Task: estimate the GGA-PBEsol result for a neutral As vacancy (next to 6 Hf and 3 Ru) in Hf3Ru3BiAs2 (space group P3) (27-atom cell, from the pure elements).
Answer: defect formation energy 2.98 eV

Task: estimate the GGA-PBEsol result for a neutral C vacancy (next to 4 Mo and 2 Nb) in NbMoC2 (space group Pmm2) (32-atom cell, from the pure elements).
Answer: defect formation energy 1.12 eV

Q: What does GGA-PBEsol give for a neutral Al interstitial in lead aluminum niobium oxide (Pb2AlNbO6) (space group P4/mmm) (30-atom cell, from the pure elements) (remark: doubtful: it includes the strain energy of another functional's geometry)?
A: The defect formation energy is 2.20 eV.

Task: estimate the PET-MAD-S 1.6 (machine-learned potential) result for a neutral Ta vacancy in TaNbC2 (space group P-6m2) (32-atom cell, from the pure elements).
Answer: defect formation energy 5.10 eV

Q: What does GGA-PBEsol give for a neutral Sn antisite on the Ir site in tin iridium oxide (SnIrO4) (space group I4_1md) (24-atom cell, from the pure elements)?
A: The defect formation energy is -2.72 eV.

Task: estimate the GGA-PBEsol result for neutral Li at an interstitial site in corundum-type Ga2O3 (40-atom cell, O-rich).
Answer: defect formation energy 0.71 eV

Task: estimate the GGA-PBEsol result for a neutral Sb antisite on the Au site in pyrite-type AuSb2 (24-atom cell, Au-rich) (remark: doubtful: it includes the strain energy of another functional's geometry).
Answer: defect formation energy 0.51 eV

Q: What does DFT-LDA give for a neutral As vacancy (next to 1 Ga and 3 In) in InGa5As2Sb4 (space group P3m1) (36-atom cell, from the pure elements) (remark: doubtful)?
A: The defect formation energy is 2.13 eV.